Computed values

| Compound | Symmetry | Case | Functional | Calculated band-gap energy [eV] |
|---|---|---|---|---|
| (1 0 0) Ta$_{2}$W surface | Fmmm, #69 | 8.1 Å thick film | LDA | 0.0 |
| PdNiSi2 | Pmm2 | (110) surface, 4.6 Å film | r2SCAN | 0.0 |